Simulation summary

1. wurtzite GaN in P63mc, interstitial N, charge 0, spin 1/2, about Cs symmetry, nucleus: N with 1 N at 1.34 Å and 2 Ga at 1.88 to 1.90 Å, part of the defect and with the most spin: r2SCAN on HSE06 geometries (remark: in a test radical the isotropic part was over 25% off the all-electron value) isotropic ¹⁴N hyperfine coupling a 43.4 MHz, axial ¹⁴N hyperfine coupling b (A∥ = a + 2b) 32.2 MHz
2. CH3CCH adsorbed on Al/Ni-terminated NiAl(110) precovered with 12.8 Al per nm², 0.94 nm² cell: rev-vdW-DF2 (remark: this method missed its lab check on clean surfaces) adsorption energy (negative if bound) -1.83 eV, change in adsorption energy from the clean surface (positive if weaker) 0.18 eV
3. amorphous In-Ga-Zn oxide (In:Ga:Zn = 1:1:2), O atom (bonded to 3 In and 1 Zn; 2.95 Å from the defect) at an O vacancy holding one H (charge +1; as H on metal; the missing O was bonded to 1 Ga and 2 Zn; nearest metals Zn at 1.7 Å, Zn at 1.8 Å, Ga at 2.6 Å, Zn at 3.1 Å and Ga at 3.2 Å): HSE06 on r2SCAN geometries (remark: such values missed their lab check; a learned potential made the glass) quadrupole coupling C_Q of ¹⁷O 3.69 MHz
4. the gas-phase ion-pair formation e⁻ + SiH(NsBu2) → SiH⁻ + NsBu2⁺ (rearranged) + e⁻: ωB97M-V//ωB97X-D3(BJ) (remark: not checked against measurements) thermochemical threshold energy at 0 K 7.38 eV
5. interstitial C at the asymmetric 48.9° grain boundary (1 -4 0)/(-10 -2 7) (Σ51) in bcc Mo, site ranked 104 of 123 from the most stable by a learned potential, 0.81 solute atoms per nm²: DFT (r2SCAN) shortest C-Mo distance 1.96 Å, Bader charge of the C solute -1.53 e, Voronoi volume of the C solute 9.6 Å³
6. Al(110) + 26.7 F/nm² (adsorbed on the bare surface), removal of one surface atom as AlF(g), 0.90 nm² cell: rev-vdW-DF2//r2SCAN+rVV10 (remark: not checked against measurements; a rebuilt layer, which a real surface needn't reach; an upper bound) removal energy (at the easiest site found, with any ligands taken from the surface) 3.92 eV
7. Ru (ruthenium metal) in P63/mmc, No. 194, Cl–vacancy complex: DFT (r2SCAN) (remark: not checked against measurements; the small cell strains the interstitial, raising its energy) log10 of the vacancies per host atom needed to trap half of the Cl (100 °C) -81.8, log10 of the vacancies per host atom needed to trap half of the Cl (400 °C) -45.7, log10 of the vacancies per host atom needed to trap half of the Cl (800 °C) -29.0
8. H-terminated Si(001)-(2×1) except at the reaction site, reaction Ga(CH3)3(g) → Ga(CH3)2* + CH3* (dissociative adsorption) at the two atoms of one dimer (bare Ge and bare Ge), 2.36 nm² cell: r2SCAN+rVV10 length of the new Ga-Ge bond in the product 2.43 Å, length of the new C-Ge bond in the product 1.97 Å
9. thermal ALD Ir on Ir(211) (precursor: IrCp(CO)2, reactant: H2O), doses: 10 Pa for 2 s then 100 Pa for 10 s, with 5 s purges: a mean-field microkinetic model on r2SCAN+rVV10//rev-vdW-DF2 (worse than guessing on published processes) (remark: this model missed its lab check; every site acts as a step edge in the model; the precursor already loosens a ligand as it lands; the model has no sink for the precursor's carbon, so any that stays limits growth; no sign that the precursor is stable) highest temperature of the ALD window (scanned from 50 to 400 °C) 400 °C
10. EtSH adsorbed on bare monoclinic ZrO2(-111), coverage 0.75 per nm², intact: rev-vdW-DF2//r2SCAN+rVV10 (remark: not checked against measurements) adsorption energy (negative if bound) -0.98 eV
11. amorphous Al2O3 with 7.2 OH per 100 Å² of surface, reaction MoOF4 → MoOF3* + F* at a full inhibitor layer of acetic acid (bound by AcOH + OH* → C2H3O2* + H2O; 5.4 per nm²), 1.11 nm² cell: rev-vdW-DF2//r2SCAN+rVV10 (remark: not checked against measurements; an unconfirmed saddle; one patch of a glass that a learned potential made; the reference layer relaxed to a lower form; the slab has a lower form) shift of the transition-state energy by the inhibitor (inhibited less uninhibited surface, each at its best site) 1.87 eV
12. aluminum silicate model compound Si(OH)3-OAl(OH)2(H2O) undergoing H3PO4-facilitated Si–O hydrolysis in water, 3 further explicit waters, etchant at 1 mol/L, associative path: B3LYP-D4/C-PCM (remark: this method missed its lab check; the metal has fewer neighbors than in many solids, so may react far more easily than its film; the metal may hold too few waters; forms with a further bridge, which can be much lower, were left out) Gibbs energy rise at 25 °C (between the two points that set ωB97M-V's barrier) 82.2 kJ/mol